Calculated properties

InGaSe2 in P-3m1; HSE03; computed band gap: 1.15 eV
MgCd2SeTe2 in P3m1, (11-20) surface, 8.9 Å film; DFT-r2SCAN; E_vac − E_CBM: 3.59 eV
VNbSe4 in P-6m2, neutral Se vacancy (next to 3 V), 24-atom cell, from the pure elements; PET-OMat-S (machine-learned potential) (remark: doubtful: it includes the strain energy of another functional's geometry); ΔEf: 1.72 eV
Ti4CN3 in Pm-3m; DFT-PBEsol; transverse sound velocity vt of the polycrystalline aggregate: 6.379 km s⁻¹; Debye temperature from elastic wave velocities: 992.8 K
aluminum gallium arsenide (AlGa2As3) in Cmc21, orthorhombic; PET-MAD-S 1.6+D3(BJ) (machine-learned potential); V/N: 22.5 Å³ per atom
NiO in R-3m, Cu substituting for Ni, 1 in 14; DFT-PBEsol (remark: doubtful: it includes the strain energy of another functional's geometry); energy of substitution: 0.47 eV
AlB2-type hafnium diboride; PET-OMAD-S (machine-learned potential); bulk elastic modulus: 226 GPa [experiment: bulk modulus = 210 GPa (298 K, derived from measured Young's and shear moduli; common value for TiB2, ZrB2 and HfB2)]
ordered MoS0.5Se1.5 in P3m1, trigonal, P-for-S substitution (P_{S}), 1/4 substitution; PBE+D3(BJ); unit-cell edge length a: 3.256 Å; unit-cell parameter c: 12.36 Å; average of the 3 shortest interatomic distances from the doping site: 2.415 Å; volumetric strain based on volume per atom: -0.947 %
(010)-oriented C2SiW surface in Pmn21, orthorhombic, film 6.6 angstroms in thickness; DFT-PBEsol; density of states within about 0.2 eV of the Fermi energy: 1.008 states/eV per atom
cobalt disilicide (CoSi2) in I4/mmm, tetragonal, Al-for-Si substitution (Al_{Si}), -1.2% biaxial strain in the (001) plane, 1/16 doping; SCAN; density of states within about 0.4 eV of the Fermi energy: 0.379 states/eV per atom
HfPtSe2Te2, neutral Te on the Se site (Te_{Se}) (next to 1 Hf and 2 Pt) in a sheet, 36-atom supercell, referenced to the pure elements; r2SCAN+D3(BJ)-ATM (remark: doubtful: it includes the strain energy of another functional's geometry); ΔEf: 0.28 eV
Mo-Ru compound MoRu in P-6m2, hexagonal, (11-20)-oriented surface, film 9.6 angstroms in thickness; DFT (LDA) (remark: doubtful: it includes the strain energy of another functional's geometry); surface energy γ: 3.15 J/m^2
Fe-Pt-Ni compound FePt2Ni in P4/mmm, tetragonal, neutral Fe-site vacancy (V_{Fe}), 32-atom supercell, referenced to the pure elements; DFT-PBEsol; ΔEf: 1.37 eV
rhenium silver chloride (ReAg2Cl6) in R-3, rhombohedral, neutral Ag on the Re site (Ag_{Re}), 36 atoms per supercell; rVV10 (remark: not the ground state); mean outward relaxation of the nearest neighbours around the defect: 0.336 Å; largest displacement magnitude among host-lattice atoms: 0.968 Å
ordered CdSe0.5S0.5 in P-4m2, tetragonal, N-for-Se substitution (N_{Se}) (site 2 of 2), 1/6 substitution; DFT-PBEsol (remark: doubtful); net magnetic moment of the simulation cell (spin only): 0.481 μ_B; largest local magnetic moment (spin contribution): 0.076 μ_B
ordered In1.5Al0.5O3 in R3, rhombohedral, Zn-for-Al substitution (Zn_{Al}), 1/4 substitution; DFT-PBE; computed widest DOS gap near the Fermi level EF: 1.338 eV; computed energy gap between occupied and unoccupied states: 0.000 eV